Calculated properties

At the a mean-field microkinetic model on optB88-vdW//rev-vdW-DF2 (worse than guessing on published processes) level, thermal ALD of Ru on Ru(0001) using sequential CpRu(CO)2Me, NH3 and H2 pulses (doses: 10 Pa for 2 s then 100 Pa for 10 s then 100 Pa for 10 s, with 5 s purges) (remark: this model missed its lab check; the model has no sink for the precursor's carbon, so any that stays limits growth; no growth of Ru, with solid C favoured; that may be false, as this functional puts deposition too far uphill; not yet steady) shows a net Ru growth per cycle (100 °C) of 0.00 atoms/nm².

According to HSE06-D3(BJ)//r²SCAN+rVV10 with a ωB97M-V cluster correction, the etch step (*Si)(*SiH)SiF2 + HCl(g) → (*SiH)SiClF2 + *SiH (HCl breaking the Si-Si back bond; once the site has reacted with 1 HF) on (110) surface of silicon with every outermost atom terminated by a single hydrogen atom (periodic slab with a lateral area of 1.25 nm²) (remark: not checked against measurements) has an adsorption energy before reaction (negative if bound) of -0.22 eV and a reaction energy (from the separated reactants to the product) of -1.57 eV.

At the B3LYP-D4/C-PCM with no outer waters level, the aqueous species Co(C4H13N3)(H2O)3²⁺ (octahedral, quartet, ligand bound by 3 amine N; ligand, in any protonation state: diethylenetriamine) shows a highest harmonic wavenumber of 3835 cm-1.

According to HSE06 on r²SCAN geometries, an In atom (bonded to 6 O; 2.87 Å from the defect) at interstitial H (charge -1; as H on metal; nearest metals Ga at 1.7 Å, In at 1.7 Å, Ga at 2.6 Å, In at 2.9 Å and In at 3.4 Å) in In-Ga-O in the amorphous phase (In:Ga at. ratio 3:1) (remark: such values missed their lab check, which had only other elements; a learned potential made the glass; usually not the lowest form at this charge; includes a lasting rearrangement of the glass; the sign means little, as η is near 1) has a quadrupole coupling C_Q of ¹¹⁵In of 138 MHz.

At the r²SCAN+rVV10 level, In on Sn's site in free-standing monolayer 1T-SnS2 (remark: not checked against measurements) shows a formation energy when neutral (from solid In and α-Sn) of 0.87 eV.

At the r²SCAN + Boltzmann transport level, silicon-terminated C11b WSi2(001) with an atomically flat, uncontaminated surface (cleaved so that the top layer lies 1.29 Å above the next layer, (W), 1×1 cell) (remark: this method missed its lab check on pure metals) shows a diffuseness 1 - p of electron scattering (share of drift momentum lost, 0 if specular) of 0.000, an added resistivity times thickness per surface of a thick film of 0.02 μΩ cm nm, a diffuseness 1 - p of electron scattering (share of drift momentum lost, 0 if specular) (before relaxation) of 0.000 and an added resistivity times thickness per surface of a thick film (if it were fully diffuse) of 55.82 μΩ cm nm.

According to HISS, N_O in low-density a-InGaZnO4 (5.53 g/cm³) (threefold O site in the pristine host, with Zn at 1.96 Å and In at 2.05 and 2.07 Å) (remark: a learned potential made the glass; not checked against measurements, and a related check on crystals missed; one site in one model) has a reaction energy of filling the O vacancy (negative if favourable) (from ½N2, charge 0 when empty and -1 when filled, Fermi level at the conduction band minimum) of 0.00 eV and a reaction energy of filling the O vacancy (negative if favourable) (from ½N2, charge +2 when empty and -1 when filled, Fermi level at the conduction band minimum) of -1.64 eV.

At the HISS level, an interstitial Mn atom in Ge (net spin moment: 5 μB for charge +2, 4 μB for charge +1) (remark: such values missed their lab check) shows an emission width at 0 K (electron capture at charge +2) of 0.08 eV and an emission width at 0 K (hole capture at charge +1) of 0.09 eV.

At the r²SCAN with half a core hole level, an O atom (neighbours Ga at 1.87 Å (which has 4 O), Zn at 1.92 Å (3 O), Zn at 1.95 Å (4 O), Zn at 2.14 Å (4 O)) in In-Ga-Zn oxide (amorphous, 1:3:6 metal atomic ratio) (melt-quench model no. 2, without defects, 1 eV smearing, energy calibration from the experimental ZnO peak position) (remark: not checked against measurements; a learned potential made the glass) shows a peak cross-section of the O K-edge absorption (1st of 3 peaks) of 1.21 Mb, a peak cross-section of the O K-edge absorption (2nd of 3 peaks) of 0.83 Mb and a peak cross-section of the O K-edge absorption (3rd of 3 peaks) of 0.59 Mb.

According to r²SCAN-D4//ωB97X-D3(BJ), the gas-phase dissociative electron attachment e⁻ + RhO2 → RhO + O⁻ (remark: not checked against measurements) has a thermochemical threshold energy at 0 K of 3.14 eV.

According to detailed balance with unit sticking on optB88-vdW//rev-vdW-DF2, AlH2(iPr-amd) adsorbed on Cu(111) (iPr-amd: N,N'-diisopropylacetamidinate) (remark: the same calculation in rev-vdW-DF2 missed its lab check on binding energies; some starts fell apart, so it may be short-lived) has a log10 of the desorption rate constant in s⁻¹ (200 °C) of -0.5, a log10 of the desorption rate constant in s⁻¹ (300 °C) of 2.6 and a log10 of the desorption rate constant in s⁻¹ (400 °C) of 4.9.

At the DFT (r2SCAN) level, H interstitial in amorphous In-Ga-O (In:Ga = 1:1) (one H–Ga bond (1.55 Å) and one H–In bond (2.02 Å), first O neighbour of H at 2.23 Å, defect in the -1 charge state) (remark: a learned potential made the glass; this method's wavenumbers just missed their lab check) shows a highest harmonic wavenumber of H of 2070 cm-1 and a Bader charge of H of -0.42 e.

According to DD-r²SCAN, a defect pair of a C atom occupying an O lattice site and a Mg atom occupying a Ga lattice site in β-Ga2O3 [C2/m] (most stable geometry for each charge state) (remark: the pair may not be bound; not checked against measurements) has a relaxation volume (charge -2, Fermi level at the valence band top) of 13.1 Å³ and a relaxation volume (charge -2, Fermi level at the conduction band bottom) of -1.3 Å³.

According to HSE06 on r²SCAN geometries, a Zn atom (bonded to 4 O; 3.61 Å from the defect) at an O vacancy (charge 0; the missing O was bonded to 2 In and 1 Ga; nearest metals Ga at 1.6 Å, In at 1.8 Å, In at 1.9 Å, In at 3.1 Å and Ga at 3.3 Å) in amorphous In-Ga-Zn oxide (In:Ga:Zn = 4:2:3) (remark: such values missed their lab check; a learned potential made the glass) has a quadrupole coupling C_Q of ⁶⁷Zn of -19.4 MHz.

At the RPBE on rescaled rev-vdW-DF2 geometries level, the F_Co defect 3.0 Å beneath the Co/Si-terminated (100) surface of CoSi (F does not stay on-site when relaxed) (remark: the same calculation in rev-vdW-DF2 missed its lab check on pure metals) shows a segregation energy (from the like site 4.3 Å deep, negative if this site is favored) of -0.56 eV.

According to CCSD(T)//ωB97X-D3(BJ), the gas-phase dissociative electron attachment e⁻ + Ge(vinyl)2 → Ge(vinyl)⁻ + C2H3 (remark: not checked against measurements) has a thermochemical threshold energy at 0 K of 2.16 eV.